Calculated properties

crystal, system, functional, remark, net Ir growth per cycle at 200 °C [atoms/nm²], net Ir growth per cycle at 300 °C [atoms/nm²]
thermal ALD of Ir on Ir(211) using CpIr(C2H4)2 and HCOOH, "doses: 10 Pa for 2 s then 100 Pa for 10 s, with 5 s purges", a mean-field microkinetic model on r2SCAN+rVV10//rev-vdW-DF2 (worse than guessing on published processes), "this model missed its lab check; every site acts as a step edge in the model; the precursor already loosens a ligand as it lands; the model has no sink for the precursor's carbon, so any that stays limits growth; no growth of Ir, with solid C favoured; that may be false, as this functional puts deposition too far uphill", 0.00, 0.00